At the HSE06 hybrid DFT level, RbVF₄·2H₂O in C2/c, no. 15 shows an optical dielectric constant of 2.11, a n of 1.45, a n_max − n_min of 0.033, a R (below E_g) of 0.034 and an electronic polarizability of 9.09 Å³ per formula unit.
At the HSE06 hybrid DFT level, BaI₂·2H₂O in C2/c, no. 15 shows an optical dielectric constant of 3.36, a n of 1.83, a n_max − n_min of 0.030, a R (below E_g) of 0.086 and an electronic polarizability of 17.8 Å³ per formula unit.
At the HSE06 hybrid DFT level, LaGa(PO₄)₂ in P3̄, no. 147 shows an optical dielectric constant of 3.08, a n of 1.75, a n_max − n_min of 0.005, a R (below E_g) of 0.075 and an electronic polarizability of 13.9 Å³ per formula unit.
At the HSE06 hybrid DFT level, LiLa2NbO6 in P21/c shows an optical dielectric constant of 4.31, a n of 2.07, a n_max − n_min of 0.042, a R (below E_g) of 0.122 and an electronic polarizability of 16.1 Å³ per formula unit.
At the r2SCAN meta-GGA level, Ba₂Ti₃O₈ in C2/m, no. 12 (remark: has imaginary modes) shows an optical dielectric constant of 4.48, a n of 2.12, a n_max − n_min of 0.228, a R (below E_g) of 0.128, an electronic polarizability of 24.1 Å³ per formula unit and a maximum polar LO phonon wavenumber of 730 cm-1.
At the r²SCAN and r²SCAN+rVV10 level, CdGaSbS in R3m, no. 160 shows an optical dielectric constant of 9.21, a vibrational part of the static dielectric constant of 2.97, a n of 3.04, a n_max − n_min of 0.242, a R (below E_g) of 0.254 and an electronic polarizability of 18.7 Å³ per formula unit.
At the r2SCAN meta-GGA level, ScHfTaO₆ in P4₂nm, no. 102 shows an optical dielectric constant of 4.67, a vibrational part of the static dielectric constant of 26.1, a n of 2.16, a n_max − n_min of 0.119, a R (below E_g) of 0.135 and an electronic polarizability of 14.3 Å³ per formula unit.
According to r²SCAN and r²SCAN+rVV10, In₂AlAsSe₃ in Cm, no. 8 has an optical dielectric constant of 7.31, a vibrational part of the static dielectric constant of 3.59, a n of 2.70, a n_max − n_min of 0.077, a R (below E_g) of 0.212 and an electronic polarizability of 30.8 Å³ per formula unit.